Within DFT (PBEsol), the band of the antisymmetric Si-O stretch of O bonded to C and Si (mixed with the O-C stretch of CH3 bonded to O; one mode per cell) at the reacting site after the step O-H* + SiPh(OMe)3 → O-SiPh(OMe)2* + MeOH on hydroxylated (101) face of α-cristobalite SiO$_{2}$ with 4.9 OH nm⁻² present as single silanols (1.6 nm² supercell) (remark: not checked against measurements; another conformer than in r2SCAN+rVV10; the product may have lower forms) is found to have an infrared intensity (per cell, field normal to the surface) of 7.0 km/mol.